We ran r²SCAN on the 11 non-hydroxyl O atoms (those within 4 Å of the defect) at interstitial H (charge +1; as a hydroxyl; nearest metals Ga at 2.4 Å, Ga at 2.7 Å, Zn at 2.7 Å, Ga at 2.8 Å and Ga at 3.2 Å) in non-crystalline InGaZnO4 (remark: not checked against measurements; a learned potential made the glass; includes a lasting rearrangement of the glass; without the cell's charged background, about 0.2 eV higher per unit of positive charge) and found that its mean initial-state ΔEB(O 1s) relative to the same atoms with no defect is 0.00 eV.